Simulation summary

When the neutral La self-interstitial in La6GeBi2Te3 (C2/m) (relative to the pure elements, supercell of 36 atoms) is calculated with MACE-MPA-0 (machine-learned potential), the ΔEf is 2.68 eV.
We ran GGA-PBEsol on a neutral vacancy on the Al sublattice (site 3 of 3) in intermetallic Y2TiPt3Al4 (P-4m2) (relative to the pure elements, supercell of 30 atoms) and found that its ΔEf is 0.97 eV.
When a neutral Ti-on-Ni antisite defect in Ti3Ni4Si4 (titanium nickel silicide) (C2/m) (relative to the pure elements, supercell of 33 atoms) is calculated with PET-OMat-S (machine-learned potential), the ΔEf is 1.73 eV.
When a neutral vacancy on the Ti sublattice (14-fold site) in Ti3Pt4Si4 (titanium platinum silicide) (C2/m) (relative to the pure elements, supercell of 33 atoms) is calculated with r²SCAN, the ΔEf is 1.61 eV.
When a neutral vacancy on the Ni sublattice (next to 4 Al, 4 Cu and 6 Ni) in intermetallic Ni3CuAl2 (P4/mmm) (relative to the pure elements, supercell of 24 atoms) is calculated with SCAN+rVV10 (remark: doubtful: the cell isn't fully relaxed), the ΔEf is 1.25 eV.
When a neutral vacancy on the C sublattice (site 2 of 2) in Nb5C4N (R-3m) (relative to the pure elements, supercell of 40 atoms) is calculated with GGA-PBEsol, the ΔEf is 0.32 eV.
We ran MACE-MPA-0 (machine-learned potential) on a neutral vacancy on the La sublattice (site 1 of 2) in La6CO5 (C2/m) (relative to the pure elements, supercell of 36 atoms) and found that its ΔEf is 2.12 eV.
We ran AM05 on a neutral interstitial Cu atom in CdHgZn2Te4 (cadmium mercury zinc telluride) (Amm2) (relative to the pure elements, supercell of 32 atoms) (remark: doubtful: it includes the strain energy of another functional's geometry) and found that its ΔEf is 2.11 eV.
We ran r2SCAN+D3(BJ) on a neutral vacancy on the S sublattice (site 6 of 7) in ZrSn3S7Se (Pm) (relative to the pure elements, supercell of 36 atoms) and found that its ΔEf is 2.02 eV.
When a neutral interstitial H atom in Y2LuAlO6 (yttrium lutetium aluminum oxide) (R-3) (relative to the pure elements, supercell of 30 atoms) is calculated with r2SCAN+D3(BJ)-ATM, the ΔEf is 2.97 eV.
When a neutral Br-on-Hg antisite (site 3 of 3) in Hg5O4Br2 (Ibam) (44-atom cell, from the pure elements) is calculated with SCAN+rVV10 (remark: doubtful: it includes the strain energy of another functional's geometry), the ΔEf is 1.58 eV.
When a neutral vacancy on the Fe sublattice in intermetallic Fe2Pt (Fd-3m) (Pt-rich case, periodic cell with 24 atoms) is calculated with MS-PBEl (remark: doubtful: it includes the strain energy of another functional's geometry), the ΔEf is 0.84 eV.
When a neutral N vacancy in Sr2NiAuN (P4/mmm) (30-atom cell, from the pure elements) is calculated with HSE (remark: doubtful: it includes the strain energy of another functional's geometry), the ΔEf is 2.36 eV.
We ran vdW-DF-cx on a neutral vacancy on the Ta sublattice (site 2 of 3) in Ta3TiVC5 (tantalum titanium vanadium carbide) (R3m) (relative to the pure elements, supercell of 40 atoms) (remark: doubtful: it includes the strain energy of another functional's geometry) and found that its ΔEf is 6.15 eV.
When a neutral As-on-Ga antisite defect (site 1 of 4) in Ga4Al4AsSb7 (P1) (relative to the pure elements, supercell of 32 atoms) is calculated with HSE (remark: doubtful: it includes the strain energy of another functional's geometry), the ΔEf is 1.77 eV.
We ran WC on a neutral vacancy on the Al sublattice in intermetallic Ca6ZnAl (C2/m) (relative to the pure elements, supercell of 32 atoms) (remark: doubtful: it includes the strain energy of another functional's geometry) and found that its ΔEf is 1.31 eV.
When a neutral Te vacancy in ScTeI (P3m1) (27-atom cell, from the pure elements) is calculated with rVV10, the ΔEf is 3.30 eV.
When a neutral vacancy on the Mn sublattice in intermetallic Mn2FePt2Ni7 (Cmmm) (relative to the pure elements, supercell of 24 atoms) is calculated with GGA-PBEsol, the ΔEf is 2.08 eV.
We ran r²SCAN on a neutral B-on-As antisite defect (site 2 of 2) in B3N2As (P3m1) (relative to the pure elements, supercell of 48 atoms) (remark: doubtful) and found that its ΔEf is -3.47 eV.
When a neutral interstitial Cu atom in tungsten diphosphide (C2/m) (P-rich case, periodic cell with 36 atoms) is calculated with AM05 (remark: doubtful: it includes the strain energy of another functional's geometry), the ΔEf is 1.81 eV.
When a neutral vacancy on the Li sublattice (9-fold site) in Li14P2N6O3 (P-3) (relative to the pure elements, supercell of 25 atoms) is calculated with GGA-PBEsol, the ΔEf is 2.20 eV.
When a neutral vacancy on the Nb sublattice (site 1 of 6) in Nb6WC2N5 (P1) (relative to the pure elements, supercell of 28 atoms) is calculated with PET-MAD-S 1.6 (machine-learned potential), the ΔEf is 3.58 eV.
We ran r²SCAN on a neutral Te-on-Sn antisite defect in SrSn2Te3 (strontium tin telluride) (P-3m1) (relative to the pure elements, supercell of 24 atoms) and found that its ΔEf is 1.92 eV.
When a neutral S vacancy (5-fold site) in Sc6ZrS8 (Fm-3m) (30-atom cell, from the pure elements) is calculated with r²SCAN, the ΔEf is 4.29 eV.